At the harmonic transition-state theory on optB88-vdW//rev-vdW-DF2 level, the reaction Al(CH3CH(CH2)CH3)3Cl* + TiCpCl2* → Al(CH3CH(CH2)CH3)2Cl* + Ti(CH3CH(CH2)CH3)CpCl2* on Al-terminated Al3Ti(110) (remark: the same calculation in rev-vdW-DF2 missed its lab check on barriers; an adsorbate's ring lies on the surface, and has nearly left its metal; further bonds break past the saddle) shows a log10 k_b (s⁻¹ per site, unit coverages) at 300 °C of 1.9. According to r2SCAN, the 7 In atoms in a-InGaZnO (In:Ga:Zn = 1:3:6) (pristine, quenched model 7) (remark: not checked against measurements; a learned potential made the glass) has a standard deviation of the initial-state In 1s core-level shift across atoms of 0.25 eV, a lowest In 1s core-electron binding energy (CEBE) shift from the site average in the initial-state picture of -0.39 eV and a maximum initial-state In 1s CLS (site BE minus the atoms' mean BE) of 0.32 eV. At the HSE06 + a hydrogenic model with r2SCAN's band mass level, Ge on Ga's site in Ga7AlAs8 (space group F-43m) (an ordered alloy, on the 4a site with 4 As neighbours at a mean 2.46 Å) (remark: spin-orbit coupling matters here, and is left out; this method missed its lab check) shows a transition level ε(1+/0) measured from the VBM of 1.48 eV and a transition level ε(1+/0) measured down from the CBM of 0.00 eV. According to optB88-vdW//rev-vdW-DF2, the reaction Co(acac)3(g) + 2 SiH3N(CH3)2(g) → CoSi2(s) + 9/5 CH2CCCCH2(g) + 2 CH3NCH2(g) + 6 CO(g) + 109/10 H2(g) (acac: acetylacetonate) (remark: this method missed its lab check, putting depositions too far uphill) has an electronic reaction energy ΔE_r of 18.19 eV, a Gibbs free energy of reaction at 200 °C and 1 bar partial pressure of each gas of 3.58 eV, a Gibbs free energy of reaction at 300 °C and 1 bar partial pressure of each gas of 1.08 eV and a Gibbs free energy of reaction at 400 °C and 1 bar partial pressure of each gas of -1.44 eV. According to LAK on r2SCAN geometries, a Ga atom (bonded to 4 O; 3.57 Å from the defect) at an O vacancy holding one H (charge -1; as H on metal; the missing O was bonded to 2 Ga and 1 Zn; nearest metals Ga at 1.4 Å, Ga at 2.0 Å, Zn at 2.0 Å, Ga at 3.3 Å and Ga at 3.5 Å) in non-crystalline Ga-Zn oxide of metal composition Ga:Zn = 1:1 (remark: such values missed their lab check; a learned potential made the glass; metals trap two of the electrons; includes a lasting rearrangement of the glass) has a ⁷¹Ga C_Q of -9.3 MHz. At the rev-vdW-DF2 level, the band of the Si-Cl stretch of Cl bonded to Si (mixed with the symmetric Mo-Si stretch of Si bonded to Cl and three Mo; one mode per cell) at the reacting site after the step SiH2Cl2 → SiH2Cl* + Cl* on bare Mo(110) (1.1 nm² cell) (remark: such values missed their lab check in r2SCAN+rVV10; the product may have lower forms) shows a harmonic frequency ω of 564 1/cm. At the r2SCAN ΔSCF on r2SCAN+rVV10 geometries level, a C atom (in C6H4N3; bonded to H and 2 C; one of 4 alike) of reacted benzotriazole (split into C6H4N3 (on Hf) and H (on O)) on bare monoclinic HfO2(-111) (coverage 0.76 per nm²) (remark: its lab check passed, but had no case like this; other products may be lower) shows a binding energy E_b of the carbon 1s level with respect to the vacuum level of the surface without adsorbates (calibrated to one measured line) of 289.76 eV. According to r2SCAN+rVV10, a single Pd adatom at an A step (with a square microfacet) of Ru(0001) (remark: this method missed its lab check on barriers; the slab's magnetism may be an artefact) has an E_d on the upper terrace (hop mechanism) of 0.196 eV, a diffusion barrier for hopping along the lower step edge of 0.568 eV, a hopping barrier for interlayer transport down the step, measured from the upper-edge site of 0.700 eV and an Ehrlich-Schwoebel (ES) barrier, hopping mechanism, as descent saddle minus terrace saddle of 0.491 eV. According to HSE06, a F–H defect pair (F_{O}–H_{i}) in zircon-type ZrSiO4 (charge +1, spin 1/2, about C1 symmetry, nucleus: Zr with 7 O at 2.12 to 2.49 Å and 1 F at 2.35 Å, with the most spin) (remark: hardly checked against measurements for such a metal; this charge is never the stable one; much of the isotropic part may be the PAW potential's error; the isotropic part is numerically unsure by about 3 MHz; the orbital term is left out, and may be large; the isotropic part lacks core polarization) has a ⁹¹Zr isotropic hyperfine coupling constant of 165 MHz. According to HSE06-D3//r2SCAN+rVV10, adsorbed (CH3)3Ga on a bare GaP(110) surface (coverage 0.80 per nm², reacted: split into GaC2H6 (on P) and CH3 (on Ga), 1 Ga-C bond opened) (remark: the same calculation in r2SCAN+rVV10 missed its lab check; other products may be lower) has a reaction energy for chemisorption from the gas, with reaction at the surface (negative = exothermic) of -1.79 eV. At the harmonic transition-state theory on optB88-vdW//rev-vdW-DF2 level, the reaction SiHCl3* → SiCl3* + H* on Si-terminated PtSi(011) (axes b < a < c) precovered with 3.8 CH2CHCH2 per nm² (1.58 nm² cell) (remark: the same calculation in rev-vdW-DF2 missed its lab check on clean surfaces' barriers; the barrier may be too high, as the path starts above the reactants' lowest state; may be too fast, as any rise to the separated fragments isn't counted) shows a log10 of the forward rate constant in s⁻¹ at 200 °C of 3.4, a log10 of the forward rate constant in s⁻¹ at 300 °C of 4.9, a log10 of the forward rate constant in s⁻¹ at 400 °C of 6.0 and a log10 γ (reaction probability per gas-phase collision with the surface, no blocking by the layer, 300 °C) of -6.3. According to r2SCAN molecular dynamics, one impact of a neutral 25 eV F atom on bare Si(100)-p(2×2) surface with asymmetric dimers (normally incident, aimed 1.79 Å from a top-layer Si atom and 0.84 Å from one 1.4 Å deep, substrate temperature 0 K, depths relative to the highest substrate atom, negative above it) (remark: one trajectory, not a mean) has an E_k(slab) after 0.6 fs of 0.00 eV, an E_k(slab) after 4.4 fs of 0.00 eV, an E_k(slab) after 8.2 fs of 0.02 eV, an E_k(slab) after 12 fs of 0.06 eV, an E_k(slab) after 15.7 fs of 0.08 eV and an E_k(slab) after 19.5 fs of 0.17 eV. According to DD-r2SCAN, a S–vacancy defect pair (S_{N}–V_{Al}) in wurtzite AlN (overall spin moment 2 μB when the defect charge is 0, 1 μB when it is -1, metastable arrangement when it is -1) (remark: such values missed their lab check) has a FWHM at 0 K of the luminescence from electron capture by a centre of charge 0 of 0.57 eV and an emission linewidth at 0 K for hole capture by the -1 charge state of 0.57 eV. According to r2SCAN with HSE06 band edges, substitutional boron on the zinc site in orthorhombic MgZnO2 (space group Pmc2_1) (an ordered alloy, with the pure elements as reservoirs) (remark: not checked against measurements) has a defect formation energy at mid-gap of -1.63 eV and an energetically most favorable charge state, Fermi level halfway between VBM and CBM of 1 e. According to r2SCAN+rVV10, the ligand transfer F* + HCl → Cl* + HF, which hands Cl to a top Sn atom (originally bonded to 5 O and 1 F) on fluorinated rutile SnO2(110) slab with 9.3 surface F per nm² (surface area of 1.29 nm² per cell) (remark: sensitive to the slab's thickness) has an atomic charge of the reacting Sn atom at the transition state from Bader analysis of 2.59 e, an atomic charge of the reacting F atom at the transition state from Bader analysis of -0.71 e, an atomic charge of the reacting H atom at the transition state from Bader analysis of 0.59 e and an atomic charge of the reacting Cl atom at the transition state from Bader analysis of -0.53 e. According to G0W0@ωB97X-D3(BJ)//ωB97X-D3(BJ), gaseous GaMe2(OPh) (name: dimethyl(phenoxo)gallium) (remark: not checked against measurements) has a vertical ionization energy from occupied level 8 (counted from the HOMO, degenerate levels as one) of 13.8 eV, a vertical ionization energy from occupied level 9 (counted from the HOMO, degenerate levels as one) of 14.1 eV, a vertical ionization energy from occupied level 10 (counted from the HOMO, degenerate levels as one) of 14.2 eV, a vertical ionization energy from occupied level 11 (counted from the HOMO, degenerate levels as one) of 14.2 eV, a vertical ionization energy from occupied level 12 (counted from the HOMO, degenerate levels as one) of 14.8 eV and a vertical ionization energy from occupied level 13 (counted from the HOMO, degenerate levels as one) of 15.2 eV.